Simulation summary

Crystal & Case & Functional & Remark & Result \\
\hline
H-covered Si(001)-2×1 & reaction PH3(g) + H* → PH2* + H2(g) (exchange with a surface group; the two bonds swap partners) at a surface Si atom, 2.36 nm² cell & RPBE//r²SCAN+rVV10 & not checked against measurements & surface reaction barrier from the adsorbed reactant, E_act 2.09 eV; E_TS relative to separated reactants 2.30 eV; backward barrier from the adsorbed products 2.33 eV; ΔE‡_overall, largest rise from any state to a subsequent one, desorption step included 2.30 eV \\
silanol-terminated SiO2(101) in the α-cristobalite structure, α_OH = 4.9 OH/nm² (single silanols only) & reaction O-GaEt2* + H2O → O-GaEt(OH)* + C2H6 (co-reactant's ligand exchange; following O-H* + GaEt3 → O-GaEt2* + C2H6; the grafted Ga is bonded to one O and one OH of the surface), cell cross-section 1.63 nm² parallel to the surface & ωB97M-V//r²SCAN+rVV10 & r2SCAN+rVV10 missed its lab check on barriers & surface reaction barrier from the adsorbed reactant, E_act 1.40 eV; E_TS relative to separated reactants 0.56 eV; backward barrier from the adsorbed products 1.33 eV \\